First-principles data

| crystal | symmetry | method | result |
|---|---|---|---|
| monoclinic Zr$_{2}$VS$_{4}$ | C2/m, no. 12 | r2SCAN | average QTAIM atomic volume of Zr 13.2 Å^3; average QTAIM atomic volume of V 10.6 Å^3; average QTAIM atomic volume of S 24.2 Å^3 |
| EuB4O7 | Pmn21 | r2SCAN | electron density-of-states effective mass 0.97 m_e; conduction band effective density of states N$_{c}$ at 300 K 2.4e+19 per cm³; gap to the next-higher conduction band in the same spin channel 0.34 eV; separation between E$_{c}$↑ and E$_{c}$↓ 0.87 eV; valence-band separation E$_{v1}$ − E$_{v2}$ within the VBM spin channel 0.00 eV |
| tetragonal LaAu$_{2}$InAl | P4/nmm, no. 129 | r2SCAN | shear modulus μ 31.0 GPa; Young's modulus E 83.8 GPa; Poisson's ratio σ 0.35; ρ 10 g/cm3; modulus of hydrostatic compression 94.1 GPa; universal anisotropic index 0.44 |
| orthorhombic K$_{2}$AuSb | Cmcm, no. 63 | r²SCAN+rVV10 | average volume per atom 33 Å3/atom |
| La6Sn2C | Fm-3m | r2SCAN | largest local spin moment inside an integration sphere 0.09 μ_B |
| monoclinic Hf$_{4}$FeCoP$_{2}$ | Pm, no. 6 | r2SCAN | minimum cobalt–phosphorus bond distance d$_{min}$ 2.29 Å; minimum iron–phosphorus bond distance d$_{min}$ 2.32 Å; minimum hafnium–cobalt bond distance d$_{min}$ 2.62 Å; minimum hafnium–iron bond distance d$_{min}$ 2.64 Å |
| K6Na14ZnTl18 | Pm-3 | r2SCAN | average volume per atom 30 Å3/atom |
| BaAu6Si2 | P4/mmm | r2SCAN | average QTAIM atomic volume of Ba 23.3 Å^3; average QTAIM atomic volume of Au 20.4 Å^3; average QTAIM atomic volume of Si 15.9 Å^3 |
| orthorhombic RhInGa$_{2}$ | Cmcm, no. 63 | r2SCAN | orbital-resolved DOS at E$_{F}$ for Rh 4d (eV⁻¹ per Rh atom) 0.31; orbital-resolved DOS at E$_{F}$ for In 5s (eV⁻¹ per In atom) 0.072; orbital-resolved DOS at E$_{F}$ for In 5p (eV⁻¹ per In atom) 0.14; orbital-resolved DOS at E$_{F}$ for Ga 4s (eV⁻¹ per Ga atom) 0.034; orbital-resolved DOS at E$_{F}$ for Ga 4p (eV⁻¹ per Ga atom) 0.26 |
| monoclinic CeAg3F7 | Cm | r2SCAN | C11 80.8 GPa; C12 46.6 GPa; C13 42.3 GPa; C22 53.6 GPa; C23 42.1 GPa; C33 74.0 GPa |
| Y2IrZn | P21/m | r2SCAN | C46 -0.1 GPa |
| orthorhombic LiSrSb | Pnma, no. 62 | r²SCAN+rVV10 shifted to the HSE06 gap | refractive index in the long-wavelength limit 2.94; high-frequency dielectric constant 8.63; n at 589 nm 3.62; long-wavelength Δn 0.040; birefringence at 589 nm 0.051; lowest photon energy with direct absorption coefficient α$_{dir}$ ≥ 1 μm⁻¹ 1.75 eV |